Calculated properties

Within r²SCAN, RbMgRhH6 in F-43m is found to have an ε_∞ (isotropic average) of 4.000, a n_avg (long-wavelength limit, mean over directions) of 2.000 and a birefringence Δn (n_e − n_o) of 0.000.

Within AM05, YTlSe2 in R-3m is found to have an ε_∞ (isotropic average) of 8.153, a n_avg (long-wavelength limit, mean over directions) of 2.855 and a birefringence Δn (n_e − n_o) of 0.126.